First-principles data

HgGa4As4Te (R3m) by r²SCAN -> heat of formation -0.35 eV atom⁻¹
RbZnSb (P6₃/mmc) by HSE -> heat of formation -0.47 eV atom⁻¹
AgAlSiS₄ (I4̄), +1% (001) biaxial strain, out-of-plane dimension fixed by r²SCAN -> static dielectric constant 7.4
alpha-nitrogen (Pa3̄) by vdW-DF3-opt1 (remark: doubtful: the result may have an error that comes from the set-up or the analysis) -> lowest ω_opt(Γ) (< 0 if imaginary) -26.25 cm⁻¹
CaLaZnIn (Imm2) by HSE12s -> cell volume per atom 28.6 Å³/atom
ordered Zn₀.₂₅Cd₀.₇₅S (Pm3̄m) by HSE (remark: doubtful) -> calculated E_g 0.45 eV
W₂Se₅O (I4/mmm) by HSE -> heat of formation -0.01 eV atom⁻¹
InGa₂BAs₄ (R3m), (0001) in-plane biaxial strain of -2.4% by DFT-LDA -> near-Fermi-level density of states (DOS, window half-width ≈ 0.2 eV) 0.038 states/eV per atom